DFT results

gas-phase dissociative electron attachment e⁻ + TiCl3(SMe) → TiCl3⁻ + SMe / r²SCAN-D4//ωB97X-D3(BJ) (remark: not checked against measurements) / 0 K thermochemical threshold energy: 1.07 eV
wurtzite Al0.67Sc0.33N with Gd on 8.33% of the cation sites, stress-free, one quasi-random Al28Sc16Gd4N48 cell / r²SCAN+rVV10 (remark: this method missed its lab check) / thickness-extensional coupling factor squared, k_t²: 20.1 %
amorphous multicomponent oxide with In, Ga and Zn cations in a mole ratio of 3:2:1, In atom (with a share of the trapped electrons; neighbours O at 2.05, 2.10 and 2.24 Å; nearest metal Ga at 2.62 Å; 2.09 Å from the defect) at an O vacancy holding one H (charge -1; as H on metal; the missing O was bonded to 2 In, 1 Ga and 1 Zn; nearest metals Ga at 2.1 Å, In at 2.1 Å, Zn at 2.4 Å, In at 2.5 Å and In at 3.6 Å) / HSE06 on r²SCAN geometries (remark: such values missed their lab check, which had only other elements; a learned potential made the glass; metals trap two of the electrons, and in HSE06 such forms are almost never as stable as charge +1; includes a lasting rearrangement of the glass) / ¹¹⁵In nuclear quadrupole coupling constant (C_Q): -449 MHz / quadrupole asymmetry parameter η: 0.70
AlHMe2 adsorbed on Ir(111), with a quarter layer of O in fcc hollows (2×2), coverage 0.98 per nm², reacted: split into AlCH3 (on Ir and O), H (on Ir) and CH3 (on O), 1 Al-H and 1 Al-C bonds opened / r²SCAN+rVV10 / shortest adsorbate–surface Al–Ir distance: 2.50 Å / shortest adsorbate–surface Al–O distance: 1.80 Å / shortest adsorbate–surface H–Ir distance: 1.62 Å / shortest adsorbate–surface C–O distance: 1.42 Å
gaseous HfMe, name: methylhafnium / ωB97X-D3(BJ) / net Hirshfeld charge on the Hf atom: 0.21 e / methyl ligand charge (Hirshfeld): -0.21 e / Hirshfeld spin density on Hf: 0.98 / Hirshfeld spin population on the methyl ligand: 0.01
amorphous multicomponent oxide with In, Ga and Zn cations in a mole ratio of 1:3:6, Ga atom (bonded to 4 O; 3.77 Å from the defect) at an O vacancy holding one H (charge -1; as H on metal; the missing O was bonded to 1 Ga and 2 Zn; nearest metals Ga at 1.5 Å, Zn at 1.7 Å, Zn at 1.8 Å, Zn at 2.7 Å and Ga at 3.3 Å) / r2SCAN (remark: such values missed their lab check; a learned potential made the glass; metals trap two of the electrons, and in HSE06 such forms are almost never as stable as charge +1) / ⁷¹Ga quadrupole coupling constant (C_Q): -18.2 MHz / quadrupole asymmetry parameter η: 0.60
aqueous [Te(OH)6] complex, octahedral, singlet / B3LYP-D4/C-PCM with no outer waters / shortest distance from Te to a coordinated hydroxide oxygen: 1.961 Å / longest Te–OH bond length: 1.979 Å
clean W(110), reaction Mo(cht)(CO)3 → C10H7MoO3* + H* (by C-H scission; Mo(cht)(CO)3 = tricarbonyl(cycloheptatriene)molybdenum) at a full inhibitor layer of acetylacetone (enol) (bound by Hacac → C5H7O2* + ½ H2; 2.7 per nm²), 1.48 nm² cell / optB88-vdW//r²SCAN+rVV10 (remark: not checked against measurements; a product has no bond to the surface, and might desorb) / reaction energy with the products still adsorbed, referenced to the separated reactants: -0.29 eV
a-SiCN:H (21 at.% H, Si46N32C26H28), reaction Si-N + HF → Si-F + H-N of one molecule with one Si-N bond, at one 1.77 Å bond picked for a low transition state, with the attacked Si bonded to 1 H and 3 N, and the leaving N to 3 Si at angles of 113° and 116° to the bond / PBE0-D3(BJ) on r²SCAN+rVV10 geometries (remark: the same calculation in r2SCAN+rVV10 missed its lab check on reaction energies; the glass is a bond-switching model; this glass's gap and easiest reactions may be those of defects) / reaction energy relative to the gas-phase molecule and the pristine glass (negative = exothermic): -1.30 eV
amorphous InGaZnO4 of low density (4.75 g/cm³), In atom (bonded to 4 O at 1.99 to 2.14 Å), defect-free, quenched sample 7 / LAK on r²SCAN geometries (remark: such values missed their lab check, which had only other elements; a learned potential made the glass) / ¹¹⁵In nuclear quadrupole coupling constant (C_Q): -345 MHz
SiOCH3* → CH3O* + Si* on the (10-12) face of TaSi2 terminated by Si / optB88-vdW//rev-vdW-DF2 (remark: the same calculation in rev-vdW-DF2 missed its lab check) / energy barrier for the surface reaction from the adsorbed initial state: 0.78 eV
N-doped tetragonal (P42/nmc) ZrO2 with N on 3.12% of anion sites and charge-compensating O vacancies on 1.56% of O sites, clamped to the polar phase's (111) plane at -2% biaxial strain, in its own lowest orientation, Zr32O61N2 cell / HSE06 on r²SCAN+rVV10 geometries (remark: not checked against measurements) / calculated VBM–CBM gap (counting any defect levels): 4.97 eV
single Ru adatom on one layer of pseudomorphic Ni on Cu(100) / transition-state theory on RPBE with PBEsol's prefactor (remark: not checked against measurements; the adatom is metastable, as it's lower once it enters or rearranges the surface; the added element's arrangement is assumed; the prefactor is assumed, and may be tenfold off) / rate per path of the adatom exchange mechanism with a surface-layer atom at 25 °C: 130000 s⁻¹ / rate per path of the adatom exchange mechanism with a surface-layer atom at 100 °C: 4e+06 s⁻¹ / rate per path of the adatom exchange mechanism with a surface-layer atom at 250 °C: 2e+08 s⁻¹ / rate per path of the adatom exchange mechanism with a surface-layer atom at 400 °C: 1.8e+09 s⁻¹
aluminium in No. 225, mode I cleavage on (110), cut between atomic planes 1.41 Å apart / r2SCAN / cohesive stress at a rigid separation of 0.15 Å: 7.41 GPa / cohesive stress at a rigid separation of 0.3 Å: 11.6 GPa / cohesive stress at a rigid separation of 0.45 Å: 13.6 GPa / cohesive stress at a rigid separation of 0.6 Å: 14.0 GPa / cohesive stress at a rigid separation of 0.8 Å: 13.0 GPa / cohesive stress at a rigid separation of 1.05 Å: 10.7 GPa
breakdown of Al(C2H5)F2 already adsorbed on Al/Rh-terminated RhAl(110) into AlF2* and C2H5* / RPBE//rev-vdW-DF2 (remark: this method puts whole depositions too far uphill) / ΔrE for separately adsorbed species: 0.21 eV
Ruddlesden-Popper Sr3Ti2O7, (001) film at +1% biaxial strain, space group I4/mmm, the ideal Ruddlesden-Popper cell's axes a ≤ b, single domain at 0 K and fixed strain / r²SCAN+rVV10 with PBEsol's Born charges and ε∞ (remark: this method missed its lab check; functionals disagree on whether it's polar) / average static permittivity ⟨εs⟩: 650 / static relative permittivity along the film normal: 25.9 / static εr (E ∥ a): 960 / εb(0): 960 / static dielectric tensor component εcc: 25.9